DFT results

trigonal MoZrSe2Te2 (space group P-3m1, No. 164); rev-vdW-DF2; E_form -0.64 eV per atom
triclinic C26H10N4Se4 (space group P-1, No. 2); r2SCAN+rVV10; E_form 0.21 eV per atom
hexagonal NbZr3Se8 (space group P-6m2, No. 187); HSE06+D3(BJ) (remark: doubtful: it includes the strain energy of another functional's geometry); E_form -1.25 eV per atom
Cd8Pb (space group I4/mmm); hybrid DFT (HSE06); E_form 0.02 eV per atom
Cu7Fe (space group Fm-3m); RPA@PBEsol (remark: not the ground state; doubtful: it includes the strain energy of another functional's geometry); E_form 0.09 eV per atom
tetragonal Li8Ni (space group I4/mmm, No. 139); PET-OMat-S (machine-learned potential); E_form 0.04 eV per atom
tetragonal AgYSe2 (space group P-42_1m, No. 113); DFT (r2SCAN); E_form -1.45 eV per atom
orthorhombic Lu3CAs (space group Cmcm, No. 63); DFT (r2SCAN); E_form -0.97 eV per atom
tetragonal Hg4AgBa2Sb3 (space group P-4m2, No. 115); DFT (r2SCAN); E_form -0.44 eV per atom
orthorhombic Bi4La5Sb (space group Immm, No. 71); MS-PBEl (remark: doubtful: it includes the strain energy of another functional's geometry); E_form -1.17 eV per atom
Sn2PtSe6 (space group P-3m1); rev-vdW-DF2; E_form -0.35 eV per atom
BaSrAg2Te2F2 (space group P4mm); PET-MAD-S 1.6 (machine-learned potential); E_form -2.20 eV per atom
monoclinic PdNiSr2S4 (space group C2/m, No. 12); DFT-PBEsol; E_form -1.22 eV per atom
trigonal Nb2WS4Se2 (space group P3m1, No. 156); DFT (LDA) (remark: doubtful: it includes the strain energy of another functional's geometry); E_form -1.06 eV per atom
P2Se (space group P-3m1); r2SCAN+rVV10; E_form 0.10 eV per atom
monoclinic IrCo3Ge4 (space group C2/m, No. 12); hybrid DFT (HSE06); E_form -0.03 eV per atom
monoclinic PtVHfS6 (space group Cm, No. 8); DFT (LDA) (remark: doubtful: it includes the strain energy of another functional's geometry); E_form -1.00 eV per atom
hexagonal InMnTiC (space group P6_3mc, No. 186); DFT (r2SCAN); E_form -0.43 eV per atom
orthorhombic InAg4La (space group Cmmm, No. 65); DFT-PBEsol; E_form -0.25 eV per atom
rhombohedral GaCr2N (space group R3m, No. 160); OFR2 (remark: doubtful: it includes the strain energy of another functional's geometry); E_form -0.35 eV per atom
orthorhombic Sc4SbS2 (space group Cmcm, No. 63); vdW-DF-cx (remark: doubtful: it includes the strain energy of another functional's geometry); E_form -1.65 eV per atom
PbSi2 (space group P3m1); WC (remark: doubtful: it includes the strain energy of another functional's geometry); E_form 0.35 eV per atom
tetragonal B7N4P3 (space group I-4m2, No. 119); DFT-PBEsol; E_form -0.56 eV per atom
monoclinic W2GeSn3 (space group Cm, No. 8); DFT (r2SCAN); E_form 0.42 eV per atom